First-principles data

At the PBEsol level, Mg2Sc2Pd3Pt9 (space group Cm) (Cm order with 42% unlike pairs) shows a density of states within about 0.4 eV of the Fermi level of 0.756 states/eV per atom and an energy relative to the I4/mmm order of 1.027 meV/atom.

According to r2SCAN, cubic UNi2In (space group Fm-3m) (+2.4% biaxial strain in the (001) plane) has a lowest optical phonon at the zone centre (negative if imaginary) of -69.40 cm⁻¹.

According to PBEsol, Sc2RuRhCo4C2 (space group I4/mmm) has a theoretical band gap of 0.00 eV.

According to WC, rhombohedral BaZnGe2O6 (space group R-3) has a volume of 14.4 Å³/atom.

According to r²SCAN+rVV10, tetragonal FeAu5Ag2 (space group I4/mmm) has a theoretical band gap of 0.00 eV.

At the HSE06 level, orthorhombic Mg2Cd3AuCu2 (space group C222) shows a density of states within about 0.2 eV of the Fermi level of 0.222 states/eV per atom.

According to r2SCAN, Cr4InGa (space group P4/nmm) (remark: doubtful) has a net moment of 0.02 μB/atom.

According to HISS, tetragonal CoCuAuNi2 (space group P4mm) (-1.6% biaxial strain in the (001) plane) has a net moment of 0.73 μB/atom.

At the r2SCAN level, orthorhombic AgScInAl (space group Pmmm) (+1.5% uniaxial strain along [010]) shows a longest distance from Ag to its first shell of neighbours of 3.035 Å and a mean transverse strain of -0.417 %.

At the rVV10 level, trigonal NbPt3S3Se5 (space group P3m1) (+0.75% uniaxial strain along [0001]) shows a volume of 21.5 Å³/atom.

According to HSE06, monoclinic Be2HgZnTeSe3 (space group Cm) has a theoretical smallest direct gap of 1.480 eV.

According to r2SCAN, tetragonal SnO2 (space group I4/m) (+3.38% shear strain between [100] and [001]) has a mean electron mass of 0.31 m_e. In experiments on unstrained SnO2 (P42/mnm), the electron mass is 0.3 m_e (density-of-states).